Calculated properties

Q: What does TASK give for a neutral Pt antisite on the Al site in rhombohedral SrPtAl2 (R-3m, rhombohedral) (cell size N_atoms = 32)?
A: The electronic DOS in a window of about ±0.4 eV centered on the Fermi energy is 0.424 states/eV per atom.

Q: What does mBEEF give for the orthorhombic Mg2LaPt (010) surface (Cmcm, orthorhombic) (slab thickness = 10.3 Å) (remark: doubtful: it includes the strain energy of another functional's geometry)?
A: The surface energy per unit area is 0.83 J m-2.

Measurements on undoped CdAs2 (I4122) find a band gap of 1.0 eV (298 K).
Q: What does rev-vdW-DF2 give for Cd-site Sr in tetragonal CdAs2 (I4_122, tetragonal) (sublattice concentration 1/16)?
A: The computed largest energy gap near the Fermi level is 0.300 eV and the computed energy separation between the highest filled and lowest empty states is 0.300 eV.

Q: What does r²SCAN+rVV10 give for Mn substituting for Ru in ScHfRuNi (F-43m) (1 in 8)?
A: The electronic DOS in a window of about ±0.4 eV centered on the Fermi energy is 0.609 states/eV per atom.